Calculations on the (11-20) surface plane of hexagonal GaNiV (P-6m2) (t_film = 4.1 Å) with hybrid DFT (HSE06) (remark: doubtful: it includes the strain energy of another functional's geometry) yield a specific surface energy of 1.95 J m-2.

Calculations on neutral interstitial C in rhombohedral Pd4W (R-3m) (35-atom supercell) with hybrid DFT (HSE06) yield an average DOS within approximately ±0.4 eV of the Fermi level of 0.679 states/eV per atom.

With DFT-PBEsol, we obtain for inverse Heusler GaFeMn2 (F-43m) (remark: doubtful) an elastic tensor component C12 of 166.8 GPa, an elastic tensor component C44 of 133.0 GPa, a largest single-site spin moment (m_max) of 2.530 μB and an isotropic Poisson ratio (VRH) of 0.327.

With DFT-PBEsol, we obtain for trigonal Zn2AgSr3Ba3 (P31m) an a of 8.665 Å and a c of 5.223 Å.

Calculations on the (100) surface of Ti3Sn2N5 (C2/m) (5.0 Å film) with DFT (r2SCAN) (remark: doubtful: it includes the strain energy of another functional's geometry) yield a specific surface energy of 0.03 J m-2.

Calculations on a neutral Sc vacancy (14-fold site) in rhombohedral AlZn3Sc4 (R-3m) (32-atom cell, chemical potentials of the pure elements) with hybrid DFT (HSE06) (remark: doubtful: it includes the strain energy of another functional's geometry) yield a defect formation enthalpy ΔH_f of 2.34 eV.

Calculations on the (1 1 0) surface plane of tetragonal Bi4Y5Se (I4/m) (t_film = 6.9 Å) with DFT-PBEsol yield an average DOS within approximately ±0.2 eV of the Fermi level of 0.428 states/eV per atom.

With DFT (r2SCAN), we obtain for the (0 0 1) surface plane of monoclinic PtGeSb (P21/c) (t_film = 5.8 Å) a vacuum work function of 4.43 eV.

With rVV10, we obtain for a sheet of In2Te3 (P1) (1 layer) an electron effective mass m* of 0.20 m_0.

Calculations on the (11-20) surface plane of rhombohedral LaKSSe (R3m) (t_film = 8.6 Å) with DFT (r2SCAN) yield a conduction band minimum below the vacuum level of 1.87 eV.

Calculations on a neutral B vacancy (next to 4 P) in AlB3P3As (Pm) (32-atom cell, from the pure elements) with MACE-MPA-0 (machine-learned potential) yield a defect formation enthalpy ΔH_f of 1.62 eV.

Calculations on an Ir-on-Sn substitution in D019 SnTi3 (P63/mmc) (1/6 substitution) with r2SCAN+SOC yield an average DOS within approximately ±0.4 eV of the Fermi level of 1.106 states/eV per atom.

With r2SCAN+SOC, we obtain for a neutral Zn-on-Bi antisite defect in cubic BiZnCu (F-43m) (24-atom cell, chemical potentials of the pure elements) a defect formation enthalpy ΔH_f of 0.11 eV.

Calculations on monoclinic CrTaHfN3 (C2/m) with PBEsol+DMFT yield a largest screened d-shell local moment in the paramagnetic phase of 1.880 μB and a largest unscreened (instantaneous) d-shell local moment of 2.441 μB.

Calculations on a (0001) film of Fe2Co2Ge (about 12 Å thick (on the ordered crystal's own axes), with Ni for the outermost Fe) with DFT (LDA) yield a vacuum work function of 4.71 eV.

Calculations on Zr3Ta2Ti3Si8 (Pm) with DFT (r2SCAN) yield an average DOS within approximately ±0.4 eV of the Fermi level of 0.451 states/eV per atom.